Computed values

When a C atom (in C5H9O2; bonded to H and 2 C) of reacted acetylacetone (enol) (turned into C5H9O2 (with H from the slab, on Si)) on α-cristobalite SiO2(101) with 4.9 Si-H per nm² (coverage 0.61 per nm²) is calculated with HSE06 ΔSCF on r²SCAN+rVV10 geometries (remark: its lab check passed, but had no case like this; other products may be lower), the C 1s binding energy (referenced to the vacuum level of the adsorbate-free surface, calibrated to one measured line) is 289.22 eV. We ran HSE06 ΔSCF on r²SCAN+rVV10 geometries on a C atom (in C6H18HfN3; bonded to 3 H and N; one of 6 alike) of the adsorbed product of the step O-H* + Hf(NMe2)4 → O-Hf(NMe2)3* + HNMe2 on hydroxylated wurtzite ZnO(10-10), with 3.0 terminal OH, 3.0 bridging OH and 3.0 H2O per nm² (coverage 0.75 per nm²) (remark: its lab check passed, but had no case like this; the product may have lower forms) and found that its C 1s binding energy (referenced to the vacuum level of the adsorbate-free surface, calibrated to one measured line) is 289.99 eV. When a C atom (bonded to 3 H and N; one of 6 alike) of intact adsorbed ZrCp(NMe2)3 on fluorinated (-111) face of monoclinic-phase HfO2 carrying 18.3 fluorine atoms per square nanometer (adsorption density 0.76 nm⁻²) is calculated with PBEsol ΔSCF on r²SCAN+rVV10 geometries (remark: its lab check passed, but had no case like this; the surface is metastable, as it has a lower form; partly dissociated, with a bond stretched by over 18%; a bond of the surface opens), the C 1s binding energy (referenced to the vacuum level of the adsorbate-free surface, calibrated to one measured line) is 292.07 eV. When a C atom (in a molecule with no bond to the surface; bonded to 3 H and N; one of 4 alike) of intact adsorbed Hf(NEtMe)4 on (0001) face of beta-Si3N4 bearing 6.0 NH2 and 6.0 NH species per square nanometre (adsorption density 0.67 nm⁻²) is calculated with HSE06 ΔSCF on r²SCAN+rVV10 geometries (remark: its lab check passed, but had no case like this), the C 1s binding energy (referenced to the vacuum level of the adsorbate-free surface, calibrated to one measured line) is 289.65 eV. When a C atom (bonded to 3 H and Ga; one of 2 alike) of intact adsorbed GaMe3 on bare a-Al2O3 (adsorption density 0.90 nm⁻²) is calculated with r²SCAN ΔSCF on r²SCAN+rVV10 geometries (remark: its lab check passed, but had no case like this; one small patch, and a learned potential made the glass; partly dissociated, with a bond stretched by over 18%; at best metastable, as a reacted form is lower), the C 1s binding energy (referenced to the vacuum level of the adsorbate-free surface, calibrated to one measured line) is 289.68 eV.